Crystal & Symmetry & Case & Functional & Remark & Result & experiment \\
\hline
(111) Pb$_{3}$Si surface & #115 & - & r2SCAN+rVV10 & perhaps lowered by a distortion & E$_{surf}$ 0.34 J m-2 & - \\
(11$\bar{1}$) AuGa surface & #11 & - & r2SCAN & on (11−1), N next to Ga, H to Au and Ga & energy of dissociatively adsorbed NH$_{3}$ with adjacent fragments, using the r²SCAN functional 0.37 eV & - \\
(10$\bar{1}$1) AlB2-type zirconium diboride surface & - & - & r2SCAN & - & molecular H$_{2}$O adsorption energy (DFT, r2SCAN) -0.85 eV & - \\
(110) Gd$_{2}$SnO$_{5}$ surface & #62 & - & r2SCAN & - & E$_{surf}$ 1.03 J m-2 & - \\
ScNbP & #62 & - & r2SCAN & - & calculated density 5.46 g/cm³; energy relative to the most stable decomposition products -33 meV per atom; cohesive energy 5.77 eV/atom; density of states at the Fermi energy 0.42 per eV per atom & - \\
CoIn$_{8}$ & #189 & - & r2SCAN & - & formation energy per atom 0.04 eV/atom & - \\
(110) Hf$_{3}$Sb surface & #82 & - & RPBE & on (110), next to Hf & RPBE activation energy for H$_{2}$O* dissociation 0.14 eV; H$_{2}$O dissociation TS energy (RPBE) -0.457 eV; E$_{ads}$(dissociated H$_{2}$O, adjacent fragments, RPBE) -2.89 eV & - \\
Ag2MgGeS4 & I-4 & (211) surface & r2SCAN+rVV10 & - & E$_{surf}$ 0.62 J m-2 & - \\
(20$\bar{2}$1) iridium monoboride surface & #187 & - & r2SCAN & - & E$_{surf}$ 2.07 J m-2 & - \\
SbAs$_{3}$Se$_{6}$ & #11 & - & G₀W₀@r2SCAN (with r2SCAN's spin-orbit coupling added) & - & smallest direct bandgap in single-shot GW (G₀W₀) with spin–orbit effects 1.07 eV; computed G0W0+SOC direct–fundamental gap difference 0.14 eV & - \\
(01$\bar{1}$2) molybdenum triboride surface & #166 & - & r2SCAN & - & molecular H$_{2}$O adsorption energy (DFT, r2SCAN) -0.89 eV & - \\
(103) TiW$_{2}$Re surface & #71 & - & r2SCAN & - & E$_{vac}$ − E$_{F}$ 3.86 eV & - \\
(011) W$_{3}$Cr$_{5}$ surface & #38 & ISPIN = 1 & PBEsol & - & E$_{surf}$ 3.71 J m-2 & - \\
C15b GdMgNi$_{4}$ & - & - & r2SCAN & - & site magnetic moment (max.) 7.10 Bohr magnetons; μ_0M_s 0.88 T; absolute spin polarisation at the Fermi level 53 %; energy change from FM to the most stable non-FM ordering 20 meV per magnetic atom & - \\
Ti$_{7}$PtAl$_{24}$ & #123 & - & r2SCAN & - & B$_{0}$ 118 GPa & - \\
(111) VFe$_{4}$ surface & #69 & - & r2SCAN & - & E$_{surf}$ 2.71 J m-2 & - \\
Ag$_{3}$Ge$_{5}$P$_{6}$ & #217 & - & r2SCAN & - & computed energy band gap 0.68 eV & band gap = 0.76 eV (single crystal, p-type) \\
(111) L12 TaCo$_{3}$ surface & - & slab: large & r2SCAN & - & r²SCAN ΔE$_{ads}$(N) -1.06 eV & - \\
rock-salt cadmium telluride & #225 & - & r2SCAN+rVV10 & - & formation energy per atom -0.40 eV/atom & CdTe (F-43m): formation enthalpy = -102 kJ/mol, or -0.528 eV/atom (293 K) \\
(011) Pu$_{2}$Al$_{3}$Si$_{4}$ surface & #64 & - & r2SCAN & - & E$_{vac}$ − E$_{F}$ 4.13 eV & - \\
ZrMo$_{2}$Al$_{4}$ & #139 & species: O2 & r2SCAN & - & negative of the reaction energy for O$_{2}$ uptake 10.44 eV per molecule; gravimetric O$_{2}$ uptake in the first step 8.2 % & - \\
Cu$_{15}$Te$_{8}$ & #156 & - & PBEsol & - & volume 18.2 Å³ per atom & - \\
KCuO & #139 & - & an optimally tuned hybrid (PBE-based) & - & optimally tuned short-range exact-exchange fraction 25.4 %; spread of the WF selected for tuning 1.87 Å² & - \\
CaTi$_{5}$O$_{11}$ & #62 & - & r2SCAN & - & formation energy per atom -3.36 eV/atom & - \\
Cs$_{2}$TaNiS$_{4}$ & #15 & neutral tantalum vacancy & r2SCAN+rVV10 & - & change in total supercell magnetisation on introducing a vacancy -1 Bohr magnetons & - \\
(110) Mg6Cu16Si7-type Hf$_{6}$Ni$_{16}$Ge$_{7}$ surface & - & - & RPBE & - & RPBE molecular adsorption energy of H$_{2}$O -0.81 eV & - \\
NiIr$_{7}$ & #225 & - & r2SCAN & - & volume 13.9 Å³ per atom & - \\
Ag2FeSnSe4 & I-4 & (101) surface & r2SCAN & - & E$_{surf}$ 0.34 J m-2 & - \\
MgPd2Si & Cmcm & - & r2SCAN & - & total magnetic moment per atom 0.00 μ_B/atom & - \\
Mn$_{2}$FeGe$_{5}$ & #118 & - & r2SCAN & - & mean E$_{vac}$ for a set of vacancies 0.88 eV & - \\
Ca$_{3}$Pt$_{2}$Ga & #227 & - & PBEsol & - & G 33 GPa; elastic modulus 86 GPa & - \\
Y2InAl2 & Cmmm & - & r2SCAN & - & volume 23.1 Å³ per atom & - \\